NbZrHfS6 (P3m1) by DFT-LDA => density of states within about 0.2 eV of the Fermi level 0.295 states/eV per atom
Nb3Hf2N5 (P-6m2) by PW91 => density of states within about 0.2 eV of the Fermi level 0.346 states/eV per atom
NiPdPtFe (Pmmm), -1.5% biaxial strain in the (010) plane by LAK => density of states within about 0.2 eV of the Fermi level 0.543 states/eV per atom, mean Fermi velocity 4.201 10⁵ m/s, spin polarisation near the Fermi level -63.93 %, largest spin moment on one atom 3.467 μB
Ni2GeTi (Pmmn) by r²SCAN => density of states within about 0.2 eV of the Fermi level 0.484 states/eV per atom
Sn2Ag3In2 (C2/m) by GGA-PBE => density of states within about 0.2 eV of the Fermi level 0.346 states/eV per atom
Ni2Pd3CoSi3 (I-4m2), at 12 GPa by AM05 => density of states within about 0.2 eV of the Fermi level 0.621 states/eV per atom
HfPdSe4 (P2/m), +2% biaxial strain in the (100) plane by GGA-PBE (remark: doubtful) => density of states within about 0.2 eV of the Fermi level 0.217 states/eV per atom
MnPb (P213) by GGA-PBE => density of states within about 0.2 eV of the Fermi level 0.918 states/eV per atom, spin polarisation near the Fermi level -45.57 %, largest spin moment on one atom 3.300 μB